First-principles data

| Formula | Symmetry | System | Method | Remark | Electronic density of states near the Fermi level (within about 0.2 eV) [states/eV per atom] |
|---|---|---|---|---|---|
| Al2At3 | I4_1/amd | lattice fixed to that of Tl2At3 | r2SCAN meta-GGA | doubtful: the k-mesh, or the interpolation on it, may be too coarse | 0.431 |